compound, case, functional, remark, "total energy minus the combined energy of 0.5 BaTiO₃ and 0.5 BaZrO₃, each in the perovskite structure [meV per formula unit]"
Zr-substituted perovskite BaTiO₃ (4 Zr on Ti sites per 8 formula units), "quasi-random site occupation (one cell), zero-stress geometry", DFT (PBEsol), not checked against measurements, 39.4